Computed values

MACE-MPA-0 (machine-learned potential) predicts that Ba₂LaTaO₆ [R3̄] (+2.4% biaxial strain in (101̄0), no Poisson relaxation) has a wavenumber of the lowest-lying optical phonon at the Brillouin zone centre (negative if imaginary) of 22.72 cm^-1.

r2SCAN gives AlTlP2 [I-42d] a wavenumber of the lowest-lying optical phonon at the Brillouin zone centre (negative if imaginary) of 56.31 cm^-1.

PBEsol gives Li₂Nb₂Se₃S [P3m1] (uniaxial [112̄0] strain of -3%) a wavenumber of the lowest-lying optical phonon at the Brillouin zone centre (negative if imaginary) of 48.53 cm^-1.

PBEsol predicts that VWO2 [R-3m] has a wavenumber of the lowest-lying optical phonon at the Brillouin zone centre (negative if imaginary) of 138.7 cm^-1.